| formula | space group | method | remark | result |
|---|---|---|---|---|
| Nb3Sn | Pm-3m | LDA | doubtful | mean Fermi velocity 3.038 10⁵ m/s |
| S2SbScTe | No. 44 | HSE06 | doubtful: the k-points may have missed a band edge, or a crossing of bands | theoretical smallest direct gap 1.178 eV |